Calculations on iPrOH adsorbed on bare W(110) (molecular adsorption, coverage 0.88 nm⁻²) with vdW-DF2 (remark: the same calculation in r2SCAN+rVV10 missed its lab check) yield an adsorption energy, defined as E(adsorbate/surface) − E(surface) − E(free adsorbate) of -0.81 eV.